Computed values

* AlY3Te6 (R-3, no. 148), on the lattice of Sc3AlTe6: r2SCAN meta-GGA mean nearest-neighbour distance 2.833 Å, average distance from the Y site to its first coordination shell 3.050 Å
* Ni3Pd2PtCo4 (P4mm, no. 99), at 5 GPa: HSE06 hybrid DFT calculated bandgap 0.00 eV
* LaScAl2O6 (P4/mmm), +0.75% shear strain between [100] and [001]: DFT-LDA hole eff. mass (directional harmonic avg.) 0.743 m₀
* BiIrZr6Sb (P-62c, no. 190): PET-OMat-S (machine-learned potential) formation energy from the elements -0.57 eV/atom
* Al2Fe5Cr (I4/mmm, no. 139): PET-OMat-S (machine-learned potential) volume 11.4 Å3/atom
* Ni4Ta3 (I4/mmm, no. 139): DFT (PBEsol) C33 373.8 GPa, C44 102.3 GPa, Voigt-Reuss-Hill Poisson ratio ν_VRH 0.335, longitudinal wave velocity of the polycrystalline aggregate 5.053 km/s, shear sound speed (polycrystalline) 2.519 km/s, Debye temperature from elastic constants 353.2 K
* AuPdPt2Mg4 (R-3m, no. 166): EAM (force field) (remark: without LO-TO splitting) highest optical phonon frequency at Γ 302 cm-1
* Ni2FeTa (P4/mmm, no. 123): r2SCAN meta-GGA average DOS within approximately ±0.2 eV of the Fermi level 0.465 states/eV per atom, average band velocity magnitude at E_F 2.513 10⁵ m/s, spin polarization P close to the Fermi level -89.92 %, C44 143.7 GPa, maximum site-projected spin moment 1.513 μB
* Co6RhRu (Pmm2, no. 25), -2% biaxial strain in the (001) plane: PET-OMat-S (machine-learned potential) strain energy per atom 11.31 meV/atom, average in-plane stress (σ_xx + σ_yy)/2 (tensile > 0) -7.943 GPa
* C2H4N2S2 (P21/c), at 3 GPa: rVV10 (remark: doubtful) CBM effective mass 1.63 m₀
* Mg2NiGaO6 (R3): DFT (PBEsol) magnetic moment per atom 0.10 Bohr magnetons per atom
* Cu8V (I4/mmm, no. 139), +1.5% uniaxial strain along [001]: HSE06 hybrid DFT (remark: not the ground state) calculated bandgap 0.00 eV
* Zr3Pb4O10 (I4/mmm, no. 139): TASK CBM effective mass 0.48 m₀
* Cu2Rh5Mn (I4/mmm, no. 139), +1.6% biaxial strain in the (100) plane, other dimensions held: r2SCAN meta-GGA magnetic moment per atom 0.33 Bohr magnetons per atom
* SnSrTeO6 (P312, no. 149): r2SCAN meta-GGA bulk elastic modulus 101 GPa
* VWS4 (Cm, no. 8): r²SCAN+D3(BJ) calculated density 5.784 g/cc, mean nearest-neighbour distance 2.357 Å, lattice parameter a 12.09 Å, unit-cell parameter b 3.170 Å, lattice constant c 5.504 Å, conventional unit cell angle β 98.75 deg